First-principles data

According to hybrid DFT (HSE06), a Si vacancy near the interface of nitrided SiO2 on Si(110) (Si side of interface 1, 2.7 Å in, site bound to 4 Si) (remark: one site in one model; one charge is only metastable; a nearby site is lower; a lower state of another sort isn't counted; the defect moves or rebonds away from this site; includes a wider rearrangement of the stack; its rebonding leaves an atom further out short of a bond; this method missed its lab check) has a thermodynamic transition level ε(0/-2) relative to the Si valence band maximum of 1.23 eV, an energy from the 0/-2 defect level up to the conduction band minimum of silicon of -0.10 eV, a (0/-2) charge transition level above the VBM of amorphous SiO2 of 4.71 eV and an Ec − E(0/-2), amorphous SiO2 of 2.77 eV. At the HISS level, interstitial oxygen near the HfSiO4/Si(001) heterointerface (0.5 Å from interface 2 into the Si, lower (001) Si face in contact with HfSiO4, 3×Si bonds for Q = +2, 2×Si bonds for Q = -2) (remark: one site in one model; a metastable level in HSE06; its rebonding leaves an atom further out short of a bond; the same calculation in HSE06 missed its lab check) shows a thermodynamic transition level ε(-1/-2) relative to the Si valence band maximum of 1.24 eV. At the HISS level, substitutional B on a threefold-coordinated Si site with three Si neighbors near the Al2O3/Si(001) interface (0.9 Å deep in Si, interface 1, top Al2O3/Si(001) interface) (remark: one site in one model; one charge is only metastable; the same calculation in HSE06 missed its lab check) shows a thermodynamic transition level ε(-1/-2) relative to the Si valence band maximum of 1.90 eV. According to DFT (r2SCAN), V_O near an interface of ZrO2/SiO2/Si(001) (d = 0.1 Å on the amorphous ZrO2 side of interface 3 (second SiO2/ZrO2 interface), bonded to 1 Si and 2 Zr) (remark: one site in one model; one charge is only metastable; the same calculation in HSE06 missed its lab check) has a thermodynamic transition level ε(+1/0) relative to the Si valence band maximum of -0.94 eV. According to DFT (r2SCAN), a Si vacancy with added 3 H near the interface of Si2N2O on Si(001) (3.5 Å into the Si from interface 1) (remark: one site in one model; one charge is only metastable; an unsure charge correction; the same calculation in HSE06 missed its lab check) has a thermodynamic transition level ε(+3/+2) relative to the Si valence band maximum of -0.43 eV. At the hybrid DFT (HSE06) level, an Si2=N• dangling bond near the Si3N4/Si(001) interface (a-Si3N4 side of interface 2, d = 4.1 Å) (remark: one site in one model; one charge is only metastable; this method missed its lab check) shows a thermodynamic transition level ε(0/-1) relative to the Si valence band maximum of -0.28 eV. At the DFT (r2SCAN) level, the oxygen vacancy with added chlorine near the interface between Si4O5N2 and (001) silicon (a-Si4O5N2 side of interface 1, d = 0.3 Å) (remark: one site in one model; the passivant doesn't stay bonded at the defect; its depth differs with its charge; the same calculation in HSE06 missed its lab check) shows a thermodynamic transition level ε(0/-1) relative to the Si valence band maximum of 0.53 eV. According to HISS, interstitial O near the interfaces of the Hf0.5Zr0.5O2/SiO2 stack on Si(001) (1.9 Å into the amorphous Hf0.5Zr0.5O2 from interface 3, the second interface of SiO2 with Hf0.5Zr0.5O2, bonded to 1 Hf + 1 O + 1 Zr at charge 0, bonded to 1 Hf + 1 Zr at charge -2) (remark: one site in one model; one charge is only metastable; includes a wider rearrangement of the stack; the defect moves or rebonds away from this site; not converged with the cell's size; its depth differs with its charge; the same calculation in HSE06 missed its lab check) has a thermodynamic transition level ε(0/-2) relative to the Si valence band maximum of -1.53 eV. According to TASK, a missing oxygen atom with 2 added hydrogen atoms near the Si(001)/HfO2 interface (2.7 Å from the upper (001) face of Si, interface 1, into amorphous HfO2) (remark: one site in one model; one charge is only metastable; the same calculation in HSE06 missed its lab check) has a thermodynamic transition level ε(+2/+1) relative to the Si valence band maximum of 2.00 eV and a thermodynamic transition level ε(+1/0) relative to the Si valence band maximum of -0.69 eV.